- Ge4SeS3 in P-1, Br on S's site: r2SCAN+rVV10, against HSE06's band edges depth of the deepest CTL from the closest band edge 0.28 eV, depth of the Br donor level below the CBM 0.28 eV, energy of the defect's acceptor level (E_VBM = 0) 1.35 eV